DFT results

| compound | space group | case | theory | remark | result |
|---|---|---|---|---|---|
| HfNiSiAs | P4/nmm | - | LDA | - | electronic density of states near the Fermi level (within about 0.2 eV) 0.779 states/eV per atom; largest on-site spin moment 0.000 Bohr magnetons; spin polarization near EF -13.67 % |
| Mn2Rh5Cu | I4/mmm | at 16 GPa | r²SCAN | not the ground state | electronic density of states near the Fermi level (within about 0.4 eV) 1.029 states/eV per atom; largest on-site spin moment 3.455 Bohr magnetons |